Computed values

* MnFe2NiB2 in Fmm2, No. 42: PET-OMat-S (machine-learned potential) mean atomic volume 9.1 A^3/atom
* HfWS2Se2, two-dimensional (2D) nanosheet: RPBE computed energy band gap 0.00 eV